First-principles data

PBEsol on HSE06 geometries predicts that Ti_Zr–N_O in monoclinic zirconia (charge +2, spin 1/2, on the O site with 3 Zr at a mean 2.09 Å, about C1 symmetry, nucleus: Zr with 7 O at 2.07 to 2.28 Å, 3.12 Å from the atom with the most spin) (remark: hardly checked against measurements for such a metal; the isotropic part is numerically unsure by about 3 MHz; the isotropic part lacks core polarization) has an isotropic hyperfine parameter a for zirconium-91 of -15.6 MHz.